(2×2) oxygen-covered Ru(0001) surface (¼ ML in threefold hcp sites), reaction HfCl4 → HfCl3* + Cl* at a full inhibitor layer of butanethiol (bound by BuSH → C4H9S* + ½ H2; 5.7 per nm²), less one molecule per cell,, 1.76 nm² surface unit cell, gas-phase pressure of 10 Pa by transition-state theory on rev-vdW-DF2//r2SCAN+rVV10 (remark: not checked against measurements; from a constrained structure, not a true saddle; the inhibitors move aside, over an unknown barrier; the product can fall back, so it assumes a further step that takes 1 s; the reference layer relaxed to a lower form; the top may be a constrained point on the way into the layer; with estimated vibrations) => log₁₀ of the net reaction rate per surface site (s⁻¹) at 150 °C, side reactions ignored -10.6, log₁₀ of the net reaction rate per surface site (s⁻¹) at 250 °C, side reactions ignored -11.1, log₁₀ of the net reaction rate per surface site (s⁻¹) at 350 °C, side reactions ignored -11.4
bare noncrystalline HfO2, reaction [C6H5N]H* + Hf(NMe2)4 → [C6H5N]Hf(NMe2)3* + HNMe2 (Hf(NMe2)4 = tetrakis(dimethylamido)hafnium) at a full inhibitor layer of aniline (bound by aniline → C6H6N* + H*; 1.7 per nm²), less one molecule per cell,, 1.19 nm² surface unit cell, gas-phase pressure of 10 Pa by transition-state theory on ωB97M-V//r2SCAN+rVV10 (remark: not checked against measurements; one patch of a glass that a learned potential made; the reference layer relaxed to a lower form; with estimated vibrations) => log₁₀ of the net reaction rate per surface site (s⁻¹) at 150 °C, side reactions ignored -3.5, log₁₀ of the net reaction rate per surface site (s⁻¹) at 250 °C, side reactions ignored -0.3, log₁₀ of the net reaction rate per surface site (s⁻¹) at 350 °C, side reactions ignored 1.8
clean (111) facet of Cu, reaction Si(OH)(OtBu)3 → C12H27O4Si* + H* (by O-H scission; Si(OH)(OtBu)3 = tris(tert-butoxy)(hydroxy)silane), 1.48 nm² surface unit cell, gas-phase pressure of 10 Pa by transition-state theory on rev-vdW-DF2//r2SCAN+rVV10 (remark: this method missed its lab check on sticking probabilities; assumes that the H is carried off) => log₁₀ of the net reaction rate per surface site (s⁻¹) at 150 °C, side reactions ignored -0.3, log₁₀ of the net reaction rate per surface site (s⁻¹) at 250 °C, side reactions ignored -0.6, log₁₀ of the net reaction rate per surface site (s⁻¹) at 350 °C, side reactions ignored -0.7, log₁₀ of the net reaction rate per surface site (s⁻¹) at 450 °C, side reactions ignored -0.8
bare TiN(100), reaction C3H7O* + H2 → iPrOH + H* at a full inhibitor layer of isopropanol (bound by iPrOH → C3H7O* + ½ H2; 5.0 per nm²), 1.78 nm² cell, gas at 10 Pa by transition-state theory on rev-vdW-DF2//r2SCAN+rVV10 (remark: r2SCAN+rVV10 missed its lab check on layers' densities and losses; the reference surface relaxed to a lower form) => log₁₀ of the net reaction rate per surface site (s⁻¹) at 150 °C, side reactions ignored -10.3, log₁₀ of the net reaction rate per surface site (s⁻¹) at 250 °C, side reactions ignored -6.8, log₁₀ of the net reaction rate per surface site (s⁻¹) at 350 °C, side reactions ignored -4.5, log₁₀ of the net reaction rate per surface site (s⁻¹) at 450 °C, side reactions ignored -3.1
W(110), with half a layer of O in threefold hollows (2×1), reaction RuO4 → RuO3* + O*, 1.13 nm² cell, gas at 10 Pa by transition-state theory on r2SCAN+rVV10 (remark: this method missed its lab check on sticking probabilities; a bond of the adsorbed molecule is much longer than in the gas; a higher saddle may lie on the way; a lower path may exist; includes a rearrangement of the surface; other bonds change too; the product can fall back, so it assumes a further step that takes 1 s) => log₁₀ of the net reaction rate per surface site (s⁻¹) at 150 °C, side reactions ignored 0.8, log₁₀ of the net reaction rate per surface site (s⁻¹) at 250 °C, side reactions ignored 0.7, log₁₀ of the net reaction rate per surface site (s⁻¹) at 350 °C, side reactions ignored 0.6, log₁₀ of the net reaction rate per surface site (s⁻¹) at 450 °C, side reactions ignored 0.6
amorphous MoO3 with 4.1 OH per nm² (a model of molybdenum's native oxide), reaction BuPO3H2* → BuPO3H2 at a full inhibitor layer of butylphosphonic acid (bound by BuPO3H2 + OH* → PC4H10O3* + H2O; 3.4 per nm²), 1.46 nm² cell by transition-state theory on HSE06-D3(BJ)//r2SCAN+rVV10 (remark: r2SCAN+rVV10 missed its lab check on layers' densities and losses; from a constrained structure, not a true saddle; one patch of a glass that a learned potential made; with estimated vibrations) => log₁₀ of the net reaction rate per surface site (s⁻¹) at 150 °C, side reactions ignored -4.1, log₁₀ of the net reaction rate per surface site (s⁻¹) at 250 °C, side reactions ignored 0.7, log₁₀ of the net reaction rate per surface site (s⁻¹) at 350 °C, side reactions ignored 3.7, log₁₀ of the net reaction rate per surface site (s⁻¹) at 450 °C, side reactions ignored 5.3
SiOCH, modeled as methylated amorphous SiO2 with 2.8 Si-CH3 and 1.4 OH per nm², reaction Co(CO)3(NO) → Co(CO)2(NO)* + CO at a full inhibitor layer of (dimethylamino)trimethylsilane (bound by SiMe3(NMe2) + H* → SiC3H9* + C2H7N; 0.7 per nm²), 1.45 nm² surface unit cell, gas-phase pressure of 10 Pa by transition-state theory on HSE06-D3(BJ)//r2SCAN+rVV10 (remark: not checked against measurements; from a constrained structure, not a true saddle; its electronic state is in doubt; one patch of a glass that a learned potential made; the slab may have a lower form; with estimated vibrations) => log₁₀ of the net reaction rate per surface site (s⁻¹) at 150 °C, side reactions ignored -8.8, log₁₀ of the net reaction rate per surface site (s⁻¹) at 250 °C, side reactions ignored -7.0, log₁₀ of the net reaction rate per surface site (s⁻¹) at 350 °C, side reactions ignored -5.8
bare noncrystalline Al2O3, reaction Hf(OtBu)4 → Hf(OtBu)3* + OtBu* (Hf(OtBu)4 = tetrakis(tert-butoxo)hafnium), 1.11 nm² surface unit cell, gas-phase pressure of 10 Pa by transition-state theory on rev-vdW-DF2//r2SCAN+rVV10 (remark: this method missed its lab check on sticking probabilities; an upper limit; crowded by its periodic images; no saddle was found; one patch of a glass that a learned potential made) => log₁₀ of the net reaction rate per surface site (s⁻¹) at 150 °C, side reactions ignored 4.1, log₁₀ of the net reaction rate per surface site (s⁻¹) at 250 °C, side reactions ignored 4.0, log₁₀ of the net reaction rate per surface site (s⁻¹) at 350 °C, side reactions ignored 4.0, log₁₀ of the net reaction rate per surface site (s⁻¹) at 450 °C, side reactions ignored 4.0